Computed values

| Crystal | Case | Functional | Remark | Result |
|---|---|---|---|---|
| gaseous Mn(iPr-amd)2 | name: bis(N,N'-diisopropylacetamidinato)manganese | G0W0@ωB97X-D3(BJ)//ωB97X-D3(BJ) | not checked against measurements | binding energy of occupied level 7 (counted from the highest, with levels of like energy grouped) 9.7 eV; binding energy of occupied level 8 (counted from the highest, with levels of like energy grouped) 10.1 eV; binding energy of occupied level 9 (counted from the highest, with levels of like energy grouped) 10.5 eV; binding energy of occupied level 10 (counted from the highest, with levels of like energy grouped) 10.5 eV; binding energy of occupied level 11 (counted from the highest, with levels of like energy grouped) 10.8 eV; binding energy of occupied level 12 (counted from the highest, with levels of like energy grouped) 10.8 eV |
| amorphous Ru35Mo65 | melt-quenched | DFT (PBEsol) | not fully relaxed; a learned potential made the glass | shortest distance from Ru to the nearest Ru 2.42 Å; shortest distance from Ru to the nearest Mo 2.35 Å; shortest distance from Mo to the nearest Mo 2.42 Å |
| initially bare monoclinic HfO2(-111), then modified (O replaced by 2 F: 5.3 per nm²) | recoil ejection of HfF from the surface, kick along the outward normal to the group HfF as a whole, which has 3 Hf-O and 4 Hf-F bonds to the surface and whose Hf lies 1.86 Å below the highest atom, 1.31 nm² cell at 0 K, one trajectory after a recoil of 20.54 eV, the departing fragment being the kicked atoms with any ligands that hung on them, less any that have broken away | r²SCAN molecular dynamics | may be off, as the trajectory didn't conserve energy well | magnetic moment within the departing fragment's atomic spheres (at 113.55 fs) 0.00 μB; magnetic moment within the departing fragment's atomic spheres (at 142.77 fs) 0.00 μB; magnetic moment within the departing fragment's atomic spheres (at 171.8 fs) 0.00 μB; magnetic moment within the departing fragment's atomic spheres (at 198.38 fs) 0.00 μB; magnetic moment within the departing fragment's atomic spheres (at 234.59 fs) 0.00 μB |
| In4 supported on trimethylsilylated α-cristobalite SiO2(101) with OSiMe3 and OH surface densities of 2.4 and 2.4 nm⁻², respectively | best structure from the search, no reaction with the substrate | HSE06+D3(BJ)//r²SCAN+rVV10 | the same calculation in r2SCAN+rVV10 missed its lab check; may include a change of the surface itself; an atom lies within the surface | binding energy per atom against free atoms (positive if bound) 1.47 eV; energy to split into adsorbed clusters of 2 and 2 atoms 1.37 eV |
| gaseous GeCl3(OPh) | name: trichloro(phenoxy)germane | binary-encounter-Bethe (BEB) theory on G0W0 levels//ωB97X-D3(BJ) | not checked against measurements | electron-impact ionization rate coefficient (Maxwellian electrons, kT = 2 eV) 6.3e-16 m³/s; electron-impact ionization rate coefficient (Maxwellian electrons, kT = 3 eV) 5.3e-15 m³/s; electron-impact ionization rate coefficient (Maxwellian electrons, kT = 5 eV) 3.5e-14 m³/s; electron-impact ionization rate coefficient (Maxwellian electrons, kT = 10 eV) 1.9e-13 m³/s |
| a shorted capacitor of polar (Pca21) Hf0.5Zr0.5O2 (111) between Ru(0001) electrodes | 6 cation planes thick, ordered alloy, hcp Ru strained to fit the film, abrupt single-domain model, polarization counted from cubic fluorite, with Ta in place of the metal of the electrode's first plane at its top interface, polarized away from the top interface | RPBE on r²SCAN+rVV10 geometries | not checked against measurements; an electrode reconstructed | out-of-plane electric field in the film (negative if it opposes the polarization) 4.8 MV/cm |
| a-InGaZnO (In:Ga:Zn = 1:4:1) | Ga atom (bonded to 4 O at 1.84 to 1.85 Å), quenched structure 4, no defects | DFT (r2SCAN) | such values missed their lab check; a learned potential made the glass | quadrupole coupling C_Q of ⁷¹Ga 11.0 MHz; field-gradient asymmetry η 0.47 |
| reaction Co(EtCp)2* → Co(cyclo[C(CHCH3)CHCHCHCH])(EtCp)* + H* on Si-terminated CoSi2(111) precovered with 4.0 CH3 per nm² | slab area 1.49 × 10⁻¹⁴ cm² per cell | r²SCAN+rVV10//rev-vdW-DF2 | the same calculation in rev-vdW-DF2 missed its lab check on clean surfaces' barriers | energy of the transition state less that on the clean surface, both relative to the gas 0.75 eV |